Σ13 (320)[001] symmetric tilt grain boundary in fcc Cu, tension normal to the boundary at 0 K, lateral lattice fixed, 50-site bicrystal, minimum width 3.6 Å, boundary spacing 13 Å, 450 eV cutoff
functional: DFT-PBEsol
remark: not checked against measurements; usually a few % past an instability
theoretical strength σth (maximum normal stress in tension): 20.0 GPa